Calculated properties

wet-etch step in which aqueous HF₂⁻ breaks the Mo-O bond of the MoO₃ cluster model MoO₂(OH)-OMoO₂OH, pathway with the entering group first bound to the metal, at 1 M etchant with 6 more explicit waters by ωB97M-V/C-PCM//B3LYP-D4 (remark: this method missed its lab check; includes the metal's uptake of water; the metal may hold too few waters; forms with a further bridge, which can be much lower, were left out) => Gibbs free energy of association of the separated reactants into the reactant complex at 25 °C -49.1 kJ mol⁻¹, first transition-state free energy referenced to the reactants at infinite separation (molybdenum–fluorine bond formation, 25 °C) -32.6 kJ mol⁻¹, relative free energy ΔG of IM1 at 25 °C (bond still intact, new ligand other than water at the metal centre, separated reactants taken as zero) -73.8 kJ mol⁻¹, ΔG‡ of TS2 (Mo–F bond making with H transfer, 25 °C) measured from the separated reactants -39.7 kJ mol⁻¹, Gibbs free energy change at 25 °C from the separated reactants to the second intermediate, with the bond intact and a new non-water ligand on the metal center -67.8 kJ mol⁻¹, ΔG‡ for Mo-O bond cleavage via TS3 measured from the separated reactants at 25 °C -43.0 kJ mol⁻¹
freestanding AlN thin film with (0001) orientation and 7 cation layers derived from the wurtzite structure (P63mc), 2×2 supercell, 3 × (OH⁻ on the +P face, H⁺ on the −P face), 1 La_Al per 33 Å² cell in the outermost −P cation layer by PBEsol on r2SCAN+rVV10 geometries (remark: the same calculation in r2SCAN+rVV10 missed its lab check; includes a lasting rearrangement of the host) => E_seg(La) relative to mid-slab sites (negative if the segregated site is preferred) -1.937 eV per La
diffusion of the pair of substitutional S and a vacancy on Si sites in bulk C54 TiSi2 by DFT-PBEsol (remark: the same calculation in r2SCAN missed its lab check) => diffusion barrier 0.98 eV
M-phase (P21/c) Hf₀.₅Zr₀.₅O₂ (1̄11) film with 6 layers of metal ions and vacuum on both sides, Hf and Zr in alternate planes, with 2 H2O taken up on each face, doped with 1 Sr for Hf and 1 O vacancy per 44 Å² cell, dopants in the middle layers by r2SCAN+rVV10 (remark: not checked against measurements; sensitive to the arrangement of H; its sign can depend on which middle layer the dopants took) => dopant-induced change in the vacuum energy difference across the slab (surface with higher E_vac before doping minus the opposite surface) -0.11 eV
In2O3 (space group Ia-3), bixbyite-type structure, in shear on (011) along [11-1], other stresses relaxed by DFT-PBEsol (remark: not checked against measurements; earlier instabilities weren't tested) => γ_eng at τ_peak 26.2 %
free sheet of graphene, one impact of a neutral 25 eV H atom, incident along the normal, on a line that passes 1.10 Å from C at the top and 1.11 Å from C at the top, slab at 0 K by r2SCAN molecular dynamics (remark: not checked against measurements; one trajectory, not a mean) => number of substrate bonds left broken 0.00
gas-phase dissociative electron attachment e⁻ + CoCp(CO)(py) → Co(CO)(py) + Cp⁻, py: pyridine by B2GP-PLYP-D3(BJ)//ωB97X-D3(BJ) (remark: not checked against measurements; a ground state's spin is unsure; spin-contaminated; an electronic state is unsure) => thermochemical threshold at 0 K 0.93 eV
amorphous mixed oxide of indium, gallium and zinc in the atomic proportions 2:3:1, O atom (bonded to 1 In and 2 Ga at 1.85 to 2.25 Å), quenched sample no. 6, free of defects by r2SCAN with semicore states (remark: such values missed their lab check; a learned potential made the glass) => ¹⁷O quadrupole coupling constant (C_Q) 4.07 MHz
wurtzite GaN (space group P63mc), Ir on Ga's site, charge 0, spin 1, about Cs symmetry, nucleus: Ga with 4 N at 1.93 to 1.96 Å, 3.2 Å from the atom with the most spin by DD-PBE0 on HSE06 geometries => ⁶⁹Ga nuclear quadrupole coupling eQV_zz/h 3.69 MHz, spin density integrated over the atom's Voronoi cell 0.003 electrons
bulk ZnO (P63mc) in which titanium occupies 6.25% of the zinc positions (impurity density 2.6×10²¹ cm⁻³), periodic array of neutral dopants, undoped r2SCAN lattice, site symmetry m, no SOC by HSE06 on r2SCAN geometries (remark: not checked against measurements) => calculated undoped host band gap 2.514 eV
layer of adsorbed NH₃ on Al-terminated D0₂₃-ZrAl₃(110), 1.47 nm² of surface per periodic cell by harmonic free energies on r2SCAN+rVV10//rev-vdW-DF2 (remark: not checked against measurements; rough, and ignores reactions) => θ_eq at 200 °C and 10 Pa NH₃ 0.0 per nm², θ_eq at 300 °C and 10 Pa NH₃ 0.0 per nm², θ_eq at 400 °C and 10 Pa NH₃ 0.0 per nm²
single substitutional Ga impurity in the surface plane of Ti(0001) by rev-vdW-DF2 (remark: this method missed its lab check on pure metals; magnetic, but relaxed without spin; not fully relaxed) => E_form(Ga_Ti) with respect to GaH₃(g) − 3/2 H₂(g) and solid Ti -3.14 eV, solute segregation energy (zero at the corresponding site 4.5 Å deep, negative where this site is more stable) -0.42 eV
zinc-blende ZnSe (space group F-43m), As on Zn's site, charge +1, no free-carrier scattering, 1e20 defects/cm³ by HSE06 (partly with r2SCAN force constants) + T-matrix and Boltzmann transport (remark: the same calculation in r2SCAN missed its lab check on dopants that give free carriers; the defect's scattering is probably a little low; from a small supercell, whose images affect the defect strongly) => κ_ph at 300 K for a 20 nm phonon-boundary scattering length 3.20 W/(m·K), κ_ph at 300 K for a 100 nm phonon-boundary scattering length 5.36 W/(m·K), κ_ph at 300 K for a 1000 nm phonon-boundary scattering length 7.73 W/(m·K)
out-diffusion of O toward the Si-terminated hexagonal MoSi₂(101̄1) surface, 9.8 O/nm² adlayer (7 per cell), initial state: weakest-bound atom at its most stable site up to 2.15 Å deep, final state: at its most stable surface site, others adsorbed throughout by rev-vdW-DF2 (remark: not checked against measurements; the layer reconstructs the surface, and other reconstructions may be lower; a whole plane shifted sideways, so it may depend on the slab's size; metastable, as a structure with a displaced host atom lies lower) => preexponential factor A at 300 °C 8.8e+12 s⁻¹
a-InZnO (In:Zn = 1:5), Zn atom (bonded to 4 O at 1.92 to 2.10 Å), quenched sample no. 4, free of defects by LAK on r2SCAN geometries (remark: such values missed their lab check; a learned potential made the glass; the sign means little, as η is near 1) => C_Q(⁶⁷Zn) 21.2 MHz
hydroxylated wurtzite ZnO(101̄0) bearing terminal OH, bridging OH and H₂O at 3.0, 3.0 and 3.0 per nm² respectively, surface O atom (bonded to H and Zn, and to Ti of the adsorbate; accepting an H bond from O; 0.1 Å above the adsorbate-free surface's top heavy atom) beside the adsorbed product of the step O-H* + TiCl4 → O-TiCl3* + HCl, at a coverage of 0.75/nm² by r2SCAN ΔSCF on r2SCAN+rVV10 geometries (remark: its lab check passed, but had no case like this; the product may have lower forms) => binding energy E_b of the oxygen 1s level with respect to the vacuum level of the surface without adsorbates (calibrated to one measured line) 536.39 eV, ΔE_B(O 1s) relative to the substrate line 1.44 eV, initial-state contribution to the O 1s core-level shift relative to the substrate peak 0.27 eV, core-hole screening contribution to the O 1s BE shift relative to the substrate signal 1.17 eV
SiC (carborundum) (space group #186), N_Si at the C core of the vacancy-type Frank partial, 4H polytype, b = 1/4[0001], ξ along ⟨11-20⟩, faulted (0001) plane, lowest-energy core among those searched, 12.3 Å line length per defect by dielectric-dependent r2SCAN hybrid on r2SCAN geometries (remark: the same calculation in r2SCAN missed its lab check in Si; the clean core has a lower form, which was corrected for) => dislocation binding energy of the defect with charge +1, positive if attractive 3.96 eV
AlN(0001), with three F for every four top Al atoms, surface Al atom (bonded to 3 N and F; 1.8 Å below the adsorbate-free surface's top heavy atom) beside intact adsorbed H2O, coverage 1.00 per nm² by r2SCAN on r2SCAN+rVV10 geometries (remark: the slab has an unscreened polarization field; a bond of the surface opens) => Al Bader charge (ground state) 2.42 e, Bader charge of Al with the core hole (hole charge included) 2.67 e
reaction Ni(CH2CHCH2)(Cp)* → Ni(CH2CHCH2)* + (Cp)* on Al-terminated NiAl(100) by rev-vdW-DF2 => Ni-C bond length in the transition state (breaking bond) 2.69 Å, absolute value of the transition-state imaginary frequency, frozen slab 133 1/cm, net adsorbate charge at the transition state from Bader analysis -3.21 e, ΔE_ZPE‡ for the forward reaction 0.05 eV
A-lanthanum sesquioxide, O vacancy adjacent to a substitutional Zr impurity at the La site (V_O–Zr_La), charge +1, on the O site with 6 La at 2.73 Å, atom: O with 1 Zr at 2.05 Å and 3 La at 2.43 to 2.47 Å, 2.1 Å from the defect by HSE06 ΔSCF on r2SCAN geometries (remark: such values missed their lab check) => ΔE_B(O 1s) relative to the same site in the perfect lattice 0.47 eV, O 1s BE shift referenced to the mean over O sites in the pristine host 0.60 eV
MoS₂ (2H polytype, P63/mmc) containing 7.7×10²⁰ Ge atoms per cm³ on 2.08% of its S lattice sites, non-SOC calculation, bulk layered phase, ordered array of charge-neutral dopants, undoped lattice constants from r2SCAN+rVV10 by TASK on r2SCAN+rVV10 geometries (remark: not checked against measurements) => ΔE_C on doping (host-core aligned) -0.002 eV, Bloch character retained by the conduction band edge 93 %, fraction of the conduction band edge state on germanium 0.2 %
freestanding Hf₀.₅Zr₀.₅O₂ membrane with (101) faces and 5 cation layers, derived from the tetragonal P42/nmc polymorph, hkl relative to a 3.6 Å × 3.6 Å × 5.2 Å cell, alternating Hf and Zr cation planes, each surface covered with 2 H₂O per 45 Å² cell by r2SCAN+rVV10 (remark: this method missed its lab check; the bare film is only metastable; it may have no barrier to the lower form; only metastable) => ΔE per adsorbed H₂O with respect to the clean film (negative when adsorption is favored) -1.518 eV
non-crystalline Ga₂O₃, O atom (bonded to 3 Ga; to 4 Ga without the defect; 2.87 Å from the defect) at an O vacancy with one H 2.9 Å away (charge -1; as H on metal; the missing O was bonded to 3 Ga; the metals nearest to the vacant site are Ga at 1.3 Å, Ga at 1.6 Å, Ga at 2.6 Å, Ga at 3.5 Å and Ga at 3.5 Å) by LAK on r2SCAN geometries (remark: such values missed their lab check; a learned potential made the glass; metals trap two of the electrons) => ¹⁷O quadrupole coupling constant (C_Q) 4.58 MHz
gaseous Pb(OH)2, name: dihydroxolead by binary-encounter-Bethe (BEB) theory on G0W0 levels//ωB97X-D3(BJ) (remark: not checked against measurements; too low, as an outer core shell is left out) => total electron-impact ionization cross section at 12 eV 0.442 Å², total electron-impact ionization cross section at 15 eV 1.51 Å², total electron-impact ionization cross section at 20 eV 3.35 Å², total electron-impact ionization cross section at 30 eV 5.82 Å², total electron-impact ionization cross section at 50 eV 7.88 Å², total electron-impact ionization cross section at 70 eV 8.37 Å²